Calculated properties

r2SCAN+rVV10 predicts that PtNiAl₃ [P3m1, trigonal] has a min. optical phonon freq. at Γ (imag. as negative) of 155.3 cm^-1. PBE gives In5P2As2Sb [Imm2] a min. optical phonon freq. at Γ (imag. as negative) of 39.10 cm^-1. PBEsol gives Al₂PAs [R3m, rhombohedral] a min. optical phonon freq. at Γ (imag. as negative) of 85.09 cm^-1, an average high-frequency dielectric constant of 8.903, an isotropically averaged refractive index n(λ → ∞) of 2.984 and an extraordinary minus ordinary refractive index of -0.002. PBE predicts that CdHgZn2S4 [P3m1] has a min. optical phonon freq. at Γ (imag. as negative) of 26.64 cm^-1. SevenNet-0 (machine-learned potential) gives TiVSi₄ [F222, orthorhombic] a min. optical phonon freq. at Γ (imag. as negative) of 147.3 cm^-1. PET-OMat-S (machine-learned potential) gives WMoSi₄ [Cmmm, orthorhombic] a min. optical phonon freq. at Γ (imag. as negative) of 182.2 cm^-1. PET-OMAD-S+D3(BJ) (machine-learned potential) gives Bi₄Sb₂Se₃Te₆ [Cm, monoclinic] a min. optical phonon freq. at Γ (imag. as negative) of 35.10 cm^-1. PBE predicts that W3MoSi8 [Cmmm] has a min. optical phonon freq. at Γ (imag. as negative) of 115.9 cm^-1.